Formula; Symmetry; Case; Theory; Result; observed
Ti4Hg2ON; P-3m1; -; r2SCAN meta-GGA; formation energy from the elements -1.3 eV per atom; -
NiAs-type AlP; P63/mmc; -; HSE06 hybrid DFT; "density ρ 3.03 g cm⁻³; decomposition energy ΔEd (compound minus competing phases) 293 meV per atom"; AlP (zincblende, F-43m): density 2.42 g/cm³ (298 K)
TiMnSe4; P-3m1, #164; -; r2SCAN meta-GGA; volume per atom 23 Å^3/atom; -
Sr6ScGaB6O18; R-3, #148; -; HSE06 hybrid DFT; net magnetization 0.0 μ_B/atom; -
GaAg2BO4; Pc, #7; -; HSE06 hybrid DFT; theoretical band gap Eg 2.2 eV; -
LaNaSe4; P4/nbm, #125; -; phonons at Γ and the response to a field (r2SCAN+rVV10); "total (electronic + ionic) dielectric constant passed to AMSET 11.6; ħω_po 23 meV"; -
BaSe2S; P-421m, #113; -; r2SCAN meta-GGA; net magnetization 0.0 μ_B/atom; -
BeZn3Te4; I-42m, #121; -; r2SCAN meta-GGA; "density ρ 5.51 g cm⁻³; decomposition energy ΔEd (compound minus competing phases) 7 meV per atom; E_coh 2.69 eV per atom"; -
V2OF5; P1, #1; -; r2SCAN meta-GGA; "modulus of rigidity 44 GPa; Young's modulus E 88 GPa"; -
InPd2Te; P-6m2, #187; -; DFT (PBEsol); bulk elastic modulus 115 GPa; -
LiNbO3-type magnesium metastannate; -; -; r2SCANh; theoretical band gap Eg 4.1 eV; MgSnO3 (phase not stated): optical gap 3.38 eV (film, direct allowed, spray-deposited from 1:1 Mg:Sn solution, annealed at 500 C, Tauc plot)
HgGa4As4Se; R3m; -; HSE06+D3; net magnetization 0.0 μ_B/atom; -
CrGeO4; Cmmm, #65; -; r2SCAN, quasi-harmonic to first order; "r²SCAN orientation-averaged coefficient of linear thermal expansion at 300 K 5.5 ×10⁻⁶ K⁻¹; average linear thermal expansion coefficient from 300 to 1000 K calculated with r2SCAN 6.9 ×10⁻⁶ K⁻¹; Grüneisen γ (300 K, r²SCAN) 1.22; r2SCAN thermal pressure coefficient at 300 K 3.79 MPa/K"; -
BiGeTe3; R-3, #148; -; r2SCAN+rVV10; "density ρ 6.51 g cm⁻³; decomposition energy ΔEd (compound minus competing phases) -30 meV per atom; E_coh 3.02 eV per atom"; -
ZnCd2S3; Imm2, #44; -; r2SCAN, of the electrons alone, at long wavelengths; "n_max − n_min 0.015; n 2.346"; -
GaIrLi2; F-43m, #216; -; r2SCAN meta-GGA; "modulus of rigidity 45 GPa; Young's modulus E 119 GPa"; -
cubic hafnium(IV) nitride; -; -; Boltzmann equation in r2SCAN; "relative coherence contribution to the lattice thermal conductivity at 300 K (BTE, r2SCAN) 8.34 %; highest-to-lowest directional ratio of lattice thermal conductivity κl at 300 K obtained by solving the BTE with r2SCAN force constants 1.00; worst-direction phonon thermal conductivity kph at 300 K (Boltzmann transport, r2SCAN) 6.76 W m⁻¹ K⁻¹; average phonon linewidth-to-frequency ratio at 300 K from the Boltzmann transport equation with r2SCAN 1.37 %; BTE-calculated mean phonon thermal conductivity κph at 300 K using the r²SCAN functional 6.76 W m⁻¹ K⁻¹; r²SCAN κl,avg at T = 300 K and grain size d = 20 nm 4.08 W m⁻¹ K⁻¹"; -
monoclinic copper germanium sulfide; -; -; r2SCANh; formation energy from the elements -0.4 eV per atom; formation enthalpy -213.7 kJ/mol (298 K, EMF)
lithium antimonate (LiSbO3); Pnna, #52; -; r2SCAN meta-GGA; net magnetization 0.0 μ_B/atom; -
Ga3Ru4W; Im-3m, #229; -; rev-vdW-DF2; formation energy from the elements -0.2 eV per atom; -
AlTaGe; Fdd2, #43; -; the Boltzmann equation for a metal (r2SCAN, scaled by Ziman's formula, with PBEsol's spin-orbit correction); electrical resistivity due to phonon scattering at 77 K in the Ziman approximation, using r2SCAN with any correction for spin-orbit interaction 2.93 μΩ cm; -
CdCu2GeTeS3; Cm, #8; temperature: 600, bands: hse06, doping: 19; Boltzmann transport at a constant relaxation time (r2SCAN's bands fitted to HSE06's, with spin-orbit coupling); "Seebeck coefficient at 600 K and an electron concentration of 10¹⁹ cm⁻³ in the constant relaxation time approximation -183 μV/K; conductivity effective mass m*c for 10¹⁹ cm⁻³ n-type doping at 600 K 0.21 m0; n-type complexity factor Nv*K* at 600 K and n = 10¹⁹ cm⁻³ 0.9; peak thermoelectric power factor (PF) for electrons at 600 K with a constant relaxation time of 10 fs 6.8 μW/(cm K²); (S²σ)_max for electron doping along the highest-PF axis (CRTA, τ = 10 fs, T = 600 K) 10.4 μW/(cm K²); ratio of the maximum n-type power factor along the best axis to the worst-axis power factor at the same carrier concentration and 600 K 1.9"; -
Hf4O; Cmce; -; r2SCAN meta-GGA; bulk elastic modulus 146 GPa; -
double perovskite In2MnNiO6; -; -; r2SCAN+U; formation energy from the elements -1.8 eV per atom; -